First-principles data

We ran r2SCAN+rVV10 on amorphous Zn53Ga47 oxide (remark: a learned potential made the glass) and found that its mass density is 5.280 g cm⁻³, its E is 91.316 GPa, its ⟨CN_cation⟩ is 4.269, its avg. bond length is 1.931 angstrom and its formation energy per atom (E_form) is -1.780 eV per atom.
We ran a learned potential on a-GaGeS (atomic ratio Ga:Ge:S = 15:17:68) and found that its mass density is 2.736 g cm⁻³, its number density is 36.934 atoms/nm³ and its average number of nearest neighbors per atom is 2.712.
We ran a learned potential on a-Si–Ta–Y–O–N (23.1 at.% Si, 8.3 at.% Ta, 3.1 at.% Y, 53.8 at.% O and 11.8 at.% N) and found that its mass density is 3.955 g cm⁻³, its number density is 69.128 atoms/nm³ and its ⟨CN_cation⟩ is 4.453.
We ran r2SCAN+rVV10 on a-Ga16.9Si10.2W6.8O66.1 (remark: a learned potential made the glass) and found that its mass density is 4.30 g cm⁻³.
When an amorphous solid of 70.1% TeO2, 24.9% WO3, 5.0% ZrO2 by moles is calculated with r2SCAN+rVV10 (remark: a learned potential made the glass), the mass density is 5.95 g cm⁻³.
When a-Hf15.6Sr7.6Ta7.6Ti3.8O65.4 is calculated with r2SCAN+rVV10 (remark: a learned potential made the glass), the mass density is 7.380 g cm⁻³, the E is 100.946 GPa, the ⟨CN_cation⟩ is 6.276, the avg. bond length is 2.186 angstrom and the formation energy per atom (E_form) is -3.470 eV per atom.
When amorphous In50Sn24Zn17Al9 oxide is calculated with r2SCAN+rVV10 (remark: a learned potential made the glass), the mass density is 6.408 g cm⁻³, the E is 108.640 GPa, the ⟨CN_cation⟩ is 5.372, the avg. bond length is 2.087 angstrom and the formation energy per atom (E_form) is -1.876 eV per atom.
When a-Sn24.7Hf8.7O66.7 is calculated with r2SCAN+rVV10 (remark: a learned potential made the glass), the mass density is 7.318 g cm⁻³, the E is 131.512 GPa, the ⟨CN_cation⟩ is 6.044, the avg. bond length is 2.082 angstrom and the formation energy per atom (E_form) is -2.241 eV per atom.